We ran r2SCAN on a Zn atom (bonded to 4 O; 3.31 Å from the defect) at interstitial H (charge -1; as a hydroxyl; nearest metals Ga at 2.5 Å, Ga at 2.7 Å, In at 2.7 Å, Ga at 3.3 Å and Zn at 3.3 Å) in low-density a-InGaZnO<sub>4</sub> (ρ = 5.24 g/cm³) (remark: not checked against measurements; a learned potential made the glass; metals trap two of the electrons, and in HSE06 such forms are almost never as stable as charge +1; includes a lasting rearrangement of the glass; without the cell's charged background, about 0.2 eV higher per unit of positive charge; with the core hole its sign may differ) and found that its initial-state contribution to the Zn 1s binding energy shift from the average over Zn atoms in the defect-free film is 0.20 eV and its initial-state chemical shift of the Zn 1s XPS binding energy from the same atom's defect-free value is 0.01 eV.